First-principles data

CrVO4-type GaPO4 [Cmcm] by RPA@r2SCAN → enthalpy of formation -2.28 eV atom⁻¹ [experiment: GaPO4 (trigonal, P3121): formation enthalpy = -1413 kJ/mol]
Cl₆TiZn [Fm-3m, cubic] by DFT-PBEsol → enthalpy of formation -1.28 eV atom⁻¹
MgCoSn [P4/nmm] by RPA@r2SCAN (remark: doubtful: it includes the strain energy of another functional's geometry) → enthalpy of formation -0.12 eV atom⁻¹
Au₃PS₂Te₂ [Pc, monoclinic] by DFT-PBEsol → enthalpy of formation 0.03 eV atom⁻¹
AgMnBi [P4/nmm] by DFT-PBEsol → enthalpy of formation 0.45 eV atom⁻¹
Mo2Ag3Co3 [Amm2] by TM (remark: doubtful: it includes the strain energy of another functional's geometry) → enthalpy of formation 0.54 eV atom⁻¹
Pt₄Sc₅Sn [P4/mmm, tetragonal] by PET-OMat-S (machine-learned potential) → enthalpy of formation -1.08 eV atom⁻¹
PtTaF6 [C2/m] by r2SCAN+rVV10 → enthalpy of formation -2.47 eV atom⁻¹
S₇Y₂Zr₂ [Fd-3m, cubic] by DFT-PBEsol → enthalpy of formation -1.66 eV atom⁻¹
Ag₁₂FeIn₃ [P4/mmm, tetragonal] by DFT-r2SCAN → enthalpy of formation 0.05 eV atom⁻¹
Ba₂SSeTe₂Zr [Immm, orthorhombic] by MS-PBEl → enthalpy of formation -1.74 eV atom⁻¹
CdPbSe₂ [P4/mmm, tetragonal] by DFT-HSE06 (remark: doubtful: it includes the strain energy of another functional's geometry) → enthalpy of formation -0.55 eV atom⁻¹
NiIn4 [Im-3m] by DFT-PBEsol → enthalpy of formation -0.03 eV atom⁻¹
Nb3VCo2Si4 [C2] by PET-OMat-S (machine-learned potential) → enthalpy of formation -0.64 eV atom⁻¹
Co₅Mo [Cmmm, orthorhombic] by BEEF-vdW → enthalpy of formation 0.08 eV atom⁻¹
Al₃As₇Ga₃In [R3m, rhombohedral] by r2SCAN+D3(BJ)-ATM+SOC (remark: doubtful: it includes the strain energy of another functional's geometry) → enthalpy of formation -0.49 eV atom⁻¹